Ni5Zn2B2 (Cmce) | r2SCAN | Fermi-level DOS projected onto Ni 3d orbitals (per eV per Ni atom): 0.45 | Fermi-level DOS projected onto Zn 3d orbitals (per eV per Zn atom): 0.005 | Fermi-level DOS projected onto B 2p orbitals (per eV per B atom): 0.21
Ca3Rh3Zn (Cmcm) | r2SCAN | Fermi-level DOS projected onto Ca 3d orbitals (per eV per Ca atom): 0.097 | Fermi-level DOS projected onto Rh 4d orbitals (per eV per Rh atom): 0.59 | Fermi-level DOS projected onto Zn 3d orbitals (per eV per Zn atom): 0.021
Au2Si4Y3Zn2 (Immm) | r2SCAN | Fermi-level DOS projected onto Y 4d orbitals (per eV per Y atom): 0.79 | Fermi-level DOS projected onto Au 5d orbitals (per eV per Au atom): 0.10 | Fermi-level DOS projected onto Zn 3d orbitals (per eV per Zn atom): 0.015 | Fermi-level DOS projected onto Si 3p orbitals (per eV per Si atom): 0.20
Hf3Sb3Ti2 (P6_3/mcm) | r2SCAN | Fermi-level DOS projected onto Hf 5d orbitals (per eV per Hf atom): 1.09 | Fermi-level DOS projected onto Ti 3d orbitals (per eV per Ti atom): 1.12 | Fermi-level DOS projected onto Sb 5s orbitals (per eV per Sb atom): 0.023 | Fermi-level DOS projected onto Sb 5p orbitals (per eV per Sb atom): 0.080
Ta6W5Mo (Immm) | r2SCAN | Fermi-level DOS projected onto Ta 5d orbitals (per eV per Ta atom): 0.50 | Fermi-level DOS projected onto W 5d orbitals (per eV per W atom): 0.79 | Fermi-level DOS projected onto Mo 4d orbitals (per eV per Mo atom): 0.72
YRhAgAu (Pmmm) | r2SCAN | Fermi-level DOS projected onto Y 4d orbitals (per eV per Y atom): 0.10 | Fermi-level DOS projected onto Rh 4d orbitals (per eV per Rh atom): 0.060 | Fermi-level DOS projected onto Ag 4d orbitals (per eV per Ag atom): 0.022 | Fermi-level DOS projected onto Au 5d orbitals (per eV per Au atom): 0.019
Ca2CuSn2 (C2/m) | r2SCAN | Fermi-level DOS projected onto Ca 3d orbitals (per eV per Ca atom): 0.24 | Fermi-level DOS projected onto Cu 3d orbitals (per eV per Cu atom): 0.10 | Fermi-level DOS projected onto Sn 5s orbitals (per eV per Sn atom): 0.020 | Fermi-level DOS projected onto Sn 5p orbitals (per eV per Sn atom): 0.41
ordered Hf0.5Ti0.5Zn3 (P-6m2) | r2SCAN | Fermi-level DOS projected onto Hf 5d orbitals (per eV per Hf atom): 1.08 | Fermi-level DOS projected onto Ti 3d orbitals (per eV per Ti atom): 1.70 | Fermi-level DOS projected onto Zn 3d orbitals (per eV per Zn atom): 0.017
ordered MgHf0.5Zr4.5 (P4/mmm) | r2SCAN | Fermi-level DOS projected onto Hf 5d orbitals (per eV per Hf atom): 0.61 | Fermi-level DOS projected onto Zr 4d orbitals (per eV per Zr atom): 1.11
Ge4Ni6Sr (P-6m2) | r2SCAN | Fermi-level DOS projected onto Sr 4d orbitals (per eV per Sr atom): 0.42 | Fermi-level DOS projected onto Ni 3d orbitals (per eV per Ni atom): 0.53 | Fermi-level DOS projected onto Ge 4s orbitals (per eV per Ge atom): 0.032 | Fermi-level DOS projected onto Ge 4p orbitals (per eV per Ge atom): 0.32
Ag3Ca5 (I4/mcm) | r2SCAN | Fermi-level DOS projected onto Ca 3d orbitals (per eV per Ca atom): 0.56 | Fermi-level DOS projected onto Ag 4d orbitals (per eV per Ag atom): 0.029
Al2Nb3 (P4/mbm) | r2SCAN | Fermi-level DOS projected onto Nb 4d orbitals (per eV per Nb atom): 0.52 | Fermi-level DOS projected onto Al 3p orbitals (per eV per Al atom): 0.071
Ce2LaPd2Rh2Si4 (Immm) | r2SCAN | Fermi-level DOS projected onto Si 3p orbitals (per eV per Si atom): 0.41
CuGaMnZn (Pmmm) | r2SCAN | Fermi-level DOS projected onto Mn 3d orbitals (per eV per Mn atom): 0.43 | Fermi-level DOS projected onto Cu 3d orbitals (per eV per Cu atom): 0.079 | Fermi-level DOS projected onto Zn 3d orbitals (per eV per Zn atom): 0.009 | Fermi-level DOS projected onto Ga 4s orbitals (per eV per Ga atom): 0.031 | Fermi-level DOS projected onto Ga 4p orbitals (per eV per Ga atom): 0.29
L12 Ni3Pt | r2SCAN | Fermi-level DOS projected onto Ni 3d orbitals (per eV per Ni atom): 1.43 | Fermi-level DOS projected onto Pt 5d orbitals (per eV per Pt atom): 0.48
Bi2O8Pd3Rh (P-1) | r2SCAN | Fermi-level DOS projected onto Bi 6s orbitals (per eV per Bi atom): 0.056 | Fermi-level DOS projected onto Bi 6p orbitals (per eV per Bi atom): 0.067 | Fermi-level DOS projected onto Pd 4d orbitals (per eV per Pd atom): 0.33 | Fermi-level DOS projected onto Rh 4d orbitals (per eV per Rh atom): 1.04 | Fermi-level DOS projected onto O 2p orbitals (per eV per O atom): 0.16
Ir4Ti3Zn (Pmma) | r2SCAN | Fermi-level DOS projected onto Ti 3d orbitals (per eV per Ti atom): 0.91 | Fermi-level DOS projected onto Ir 5d orbitals (per eV per Ir atom): 0.65 | Fermi-level DOS projected onto Zn 3d orbitals (per eV per Zn atom): 0.011
Cu2HgSnTeSe3 (Cm) | r2SCAN+rVV10 | Fermi-level DOS projected onto Se 4p orbitals (per eV per Se atom): 0.017
Al2NiRh (P4/mmm) | r2SCAN | Fermi-level DOS projected onto Ni 3d orbitals (per eV per Ni atom): 0.64 | Fermi-level DOS projected onto Rh 4d orbitals (per eV per Rh atom): 0.67 | Fermi-level DOS projected onto Al 3p orbitals (per eV per Al atom): 0.26
Mg5Pt6Y (P2/m) | r2SCAN | Fermi-level DOS projected onto Y 4d orbitals (per eV per Y atom): 0.45 | Fermi-level DOS projected onto Pt 5d orbitals (per eV per Pt atom): 0.12
Al2Pd7Zr (I4/mmm) | r2SCAN | Fermi-level DOS projected onto Zr 4d orbitals (per eV per Zr atom): 0.48 | Fermi-level DOS projected onto Pd 4d orbitals (per eV per Pd atom): 0.15 | Fermi-level DOS projected onto Al 3p orbitals (per eV per Al atom): 0.27
BiInTl (P-6m2) | r2SCAN+rVV10 | Fermi-level DOS projected onto Tl 6s orbitals (per eV per Tl atom): 0.082 | Fermi-level DOS projected onto Tl 6p orbitals (per eV per Tl atom): 0.25 | Fermi-level DOS projected onto In 5s orbitals (per eV per In atom): 0.099 | Fermi-level DOS projected onto In 5p orbitals (per eV per In atom): 0.36 | Fermi-level DOS projected onto Bi 6s orbitals (per eV per Bi atom): 0.040 | Fermi-level DOS projected onto Bi 6p orbitals (per eV per Bi atom): 0.47
Sc6Ni5Pt (Cmmm) | r2SCAN | Fermi-level DOS projected onto Sc 3d orbitals (per eV per Sc atom): 0.52 | Fermi-level DOS projected onto Ni 3d orbitals (per eV per Ni atom): 0.47 | Fermi-level DOS projected onto Pt 5d orbitals (per eV per Pt atom): 0.18
Zr2Ta3Fe (R-3m) | r2SCAN | Fermi-level DOS projected onto Zr 4d orbitals (per eV per Zr atom): 0.54 | Fermi-level DOS projected onto Ta 5d orbitals (per eV per Ta atom): 0.79 | Fermi-level DOS projected onto Fe 3d orbitals (per eV per Fe atom): 0.24
CuGeZr (Pnma) | r2SCAN | Fermi-level DOS projected onto Zr 4d orbitals (per eV per Zr atom): 0.86 | Fermi-level DOS projected onto Cu 3d orbitals (per eV per Cu atom): 0.10 | Fermi-level DOS projected onto Ge 4s orbitals (per eV per Ge atom): 0.008 | Fermi-level DOS projected onto Ge 4p orbitals (per eV per Ge atom): 0.11
Cu3GeZn (R-3m) | r2SCAN | Fermi-level DOS projected onto Cu 3d orbitals (per eV per Cu atom): 0.081 | Fermi-level DOS projected onto Zn 3d orbitals (per eV per Zn atom): 0.004 | Fermi-level DOS projected onto Ge 4s orbitals (per eV per Ge atom): 0.047 | Fermi-level DOS projected onto Ge 4p orbitals (per eV per Ge atom): 0.35
CoCu2Te3 (C2/m) | r2SCAN | Fermi-level DOS projected onto Cu 3d orbitals (per eV per Cu atom): 0.17 | Fermi-level DOS projected onto Co 3d orbitals (per eV per Co atom): 0.45 | Fermi-level DOS projected onto Te 5s orbitals (per eV per Te atom): 0.007 | Fermi-level DOS projected onto Te 5p orbitals (per eV per Te atom): 0.46
AlNi3Zn2 (P-3m1) | r2SCAN | Fermi-level DOS projected onto Ni 3d orbitals (per eV per Ni atom): 0.69 | Fermi-level DOS projected onto Zn 3d orbitals (per eV per Zn atom): 0.013 | Fermi-level DOS projected onto Al 3p orbitals (per eV per Al atom): 0.44
ε-NNb | r2SCAN | Fermi-level DOS projected onto Nb 4d orbitals (per eV per Nb atom): 1.05 | Fermi-level DOS projected onto N 2p orbitals (per eV per N atom): 0.21
HfIr3Lu2 (P4/mmm) | r2SCAN | Fermi-level DOS projected onto Lu 5d orbitals (per eV per Lu atom): 0.17 | Fermi-level DOS projected onto Lu 4f orbitals (per eV per Lu atom): 0.002 | Fermi-level DOS projected onto Hf 5d orbitals (per eV per Hf atom): 0.33 | Fermi-level DOS projected onto Ir 5d orbitals (per eV per Ir atom): 0.37
As2Ca (Pnma) | r2SCAN | Fermi-level DOS projected onto Ca 3d orbitals (per eV per Ca atom): 0.048 | Fermi-level DOS projected onto As 4s orbitals (per eV per As atom): 0.011 | Fermi-level DOS projected onto As 4p orbitals (per eV per As atom): 0.067
CrHf2Mg3N6 (C2/m) | r2SCAN | Fermi-level DOS projected onto Cr 3d orbitals (per eV per Cr atom): 1.31 | Fermi-level DOS projected onto Hf 5d orbitals (per eV per Hf atom): 0.042 | Fermi-level DOS projected onto N 2p orbitals (per eV per N atom): 0.27